Simulation summary

crystal  case  method  remark  result
silicon-doped ZrO2 in the polar Pca2_1 phase, Si on 6.25% of cation sites  single-domain (001) epitaxial film at -1% in-plane biaxial strain, single Zr30Si2O64 SQS, 1 ∥ long axis, 3 ∥ polarization defined relative to the fluorite phase  r2SCAN+rVV10  not checked against measurements  e33 piezoelectric coefficient -1.37 C/m2; e31 piezoelectric coefficient -1.36 C/m2; e32 piezoelectric coefficient -1.73 C/m2; e15 piezoelectric coefficient -0.23 C/m2; e24 piezoelectric coefficient 0.95 C/m2
bare Mo(110)  reaction Ru(tmm)(CO)3 → C7H5O3Ru* + H* (by C-H scission; Ru(tmm)(CO)3 = tricarbonyl(trimethylenemethane)ruthenium) at a full inhibitor layer of 3-hexyne (bound by hexyne → C6H9* + ½ H2; 3.3 per nm²), 1.54 nm² cell, gas at 10 Pa  transition-state theory on rev-vdW-DF2//r2SCAN+rVV10  not checked against measurements; assumes that the H is carried off; with estimated vibrations  log10 of the net turnover frequency in s⁻¹ at 150 °C, neglecting competing reactions -24.8; log10 of the net turnover frequency in s⁻¹ at 250 °C, neglecting competing reactions -20.6; log10 of the net turnover frequency in s⁻¹ at 350 °C, neglecting competing reactions -17.8